Computed values

amorphous Ga2O3, O atom (bonded to 3 Ga; 2.82 Å from the defect) at an O vacancy holding one H (charge +1; as H on metal; the missing O was bonded to 3 Ga; nearest metals Ga at 1.9 Å, Ga at 2.2 Å, Ga at 2.2 Å, Ga at 3.2 Å and Ga at 3.4 Å) by DFT (r2SCAN) (remark: such values missed their lab check; a learned potential made the glass) → quadrupole coupling C_Q of ¹⁷O 5.63 MHz, field-gradient asymmetry η 0.40
amorphous In-Zn oxide (In:Zn = 1:1), O atom (bonded to 2 In and 1 Zn; 3.41 Å from the defect) at an O vacancy with one H 2.0 Å away (charge -1; as H on metal; the missing O was bonded to 1 In and 3 Zn; the metals nearest to the vacant site are In at 1.6 Å, Zn at 1.9 Å, Zn at 2.1 Å, Zn at 2.6 Å and Zn at 3.3 Å) by HSE06 on r2SCAN geometries (remark: such values missed their lab check; a learned potential made the glass; it may ionize in a larger cell; metals trap two of the electrons, and in HSE06 such forms are almost never as stable as charge +1) → quadrupole coupling C_Q of ¹⁷O 5.70 MHz
amorphous In-Ga oxide (In:Ga = 1:2), O atom (bonded to 1 In and 2 Ga; 2.87 Å from the defect) at interstitial H (charge +1; as a hydroxyl; nearest metals Ga at 2.2 Å, Ga at 2.4 Å, Ga at 2.7 Å, Ga at 2.7 Å and Ga at 2.8 Å) by HSE06 on r2SCAN geometries (remark: such values missed their lab check; a learned potential made the glass; includes a lasting rearrangement of the glass) → quadrupole coupling C_Q of ¹⁷O 5.40 MHz
amorphous In-Ga-Zn oxide (In:Ga:Zn = 2:1:1), O atom (bonded to 3 In and 1 Ga; 3.00 Å from the defect) at an O vacancy holding one H (charge -1; as H on metal; the missing O was bonded to 1 In, 2 Ga and 1 Zn; nearest metals Ga at 1.6 Å, Ga at 1.6 Å, Zn at 2.1 Å, In at 2.1 Å and In at 3.7 Å) by HSE06 on r2SCAN geometries (remark: such values missed their lab check; a learned potential made the glass; it may ionize in a larger cell; metals trap two of the electrons, and in HSE06 such forms are almost never as stable as charge +1) → quadrupole coupling C_Q of ¹⁷O -1.54 MHz
amorphous In-Zn oxide (In:Zn = 2:1), O atom (bonded to 4 Zn; 2.40 Å from the defect) at interstitial H (charge +1; as a hydroxyl; nearest metals Zn at 2.4 Å, In at 2.5 Å, Zn at 2.5 Å, In at 2.9 Å and Zn at 3.1 Å) by HSE06 on r2SCAN geometries (remark: such values missed their lab check; a learned potential made the glass) → quadrupole coupling C_Q of ¹⁷O 2.58 MHz
amorphous In-Zn oxide (In:Zn = 1:2), O atom (bonded to 1 In and 3 Zn; 3.15 Å from the defect) at an O vacancy (charge 0; the missing O was bonded to 2 In and 1 Zn; nearest metals Zn at 1.6 Å, In at 1.7 Å, In at 1.8 Å, In at 3.3 Å and Zn at 3.6 Å) by HSE06 on r2SCAN geometries (remark: such values missed their lab check; a learned potential made the glass) → quadrupole coupling C_Q of ¹⁷O 2.40 MHz
amorphous In-Ga oxide (In:Ga = 2:1), O atom (bonded to 1 In and 2 Ga; 2.62 Å from the defect) at an O vacancy holding two H (charge 0; as two H on metals; the missing O was bonded to 1 In and 2 Ga; nearest metals Ga at 2.0 Å, Ga at 2.1 Å, In at 2.4 Å, In at 2.9 Å and Ga at 3.6 Å) by LAK on r2SCAN geometries (remark: such values missed their lab check; a learned potential made the glass) → quadrupole coupling C_Q of ¹⁷O 5.57 MHz
amorphous Ga-Zn-O with Ga:Zn = 2:1, O atom (bonded to 2 Ga and 1 Zn; 2.88 Å from the defect) at interstitial H (charge -1; as H on metal; nearest metals Ga at 1.6 Å, Ga at 2.7 Å, Zn at 2.8 Å, Zn at 3.0 Å and Ga at 3.0 Å) by LAK on r2SCAN geometries (remark: such values missed their lab check; a learned potential made the glass; usually not the lowest form at this charge; includes a lasting rearrangement of the glass) → quadrupole coupling C_Q of ¹⁷O -3.26 MHz
amorphous Ga-Zn oxide (Ga:Zn = 5:1), O atom (bonded to 2 Ga and 1 Zn; 2.88 Å from the defect) (the lower in coupling of 2 such) at an O vacancy with one H 4.0 Å away (charge +1; as H on metal; the missing O was bonded to 3 Ga; the metals nearest to the vacant site are Ga at 1.7 Å, Ga at 2.1 Å, Ga at 2.4 Å, Ga at 3.0 Å and Ga at 3.4 Å) by LAK on r2SCAN geometries (remark: such values missed their lab check; a learned potential made the glass; includes a lasting rearrangement of the glass; the sign means little, as η is near 1) → quadrupole coupling C_Q of ¹⁷O -3.97 MHz
In-Ga-Zn oxide (amorphous, 3:2:1 metal atomic ratio), O atom (bonded to 3 Ga; 3.37 Å from the defect) at interstitial H (charge +1; as a hydroxyl; nearest metals Ga at 2.3 Å, Zn at 2.5 Å, Ga at 2.7 Å, In at 2.7 Å and Ga at 3.0 Å) by HSE06 on r2SCAN geometries (remark: such values missed their lab check; a learned potential made the glass) → quadrupole coupling C_Q of ¹⁷O 5.91 MHz
In-Ga-Zn oxide (amorphous, 4:1:1 metal atomic ratio), O atom (bonded to 3 In; 3.98 Å from the defect) at interstitial H (charge -1; as a hydroxyl; nearest metals Zn at 2.4 Å, In at 2.5 Å, Zn at 2.7 Å, In at 2.8 Å and In at 3.0 Å) by HSE06 on r2SCAN geometries (remark: such values missed their lab check; a learned potential made the glass; it may ionize in a larger cell; metals trap two of the electrons, and in HSE06 such forms are almost never as stable as charge +1) → quadrupole coupling C_Q of ¹⁷O 5.48 MHz
In-Ga-Zn oxide (amorphous, 1:3:6 metal atomic ratio), O atom (bonded to 4 Zn at 1.93 to 2.11 Å), non-defective cell, melt-quench realization 7 by DFT (r2SCAN) (remark: such values missed their lab check; a learned potential made the glass) → quadrupole coupling C_Q of ¹⁷O 1.49 MHz, field-gradient asymmetry η 0.35